Computed values

a shorted capacitor of polar (Pca21) Hf0.5Zr0.5O2 (001) between O-ended RuO2(100) electrodes, 8 cation planes thick, ordered alloy, rutile RuO2 strained to fit the film, abrupt single-domain model, polarization counted from cubic fluorite, with 1/2 N added for each outermost cation at its top interface, polarized toward the top interface, planes counted from the interface that the polarization points away from / r²SCAN+rVV10 (remark: not checked against measurements) / local density of states at the Fermi energy in cation plane 7: 0.0021 per eV per cation / local density of states at the Fermi energy in cation plane 8: 0.036 per eV per cation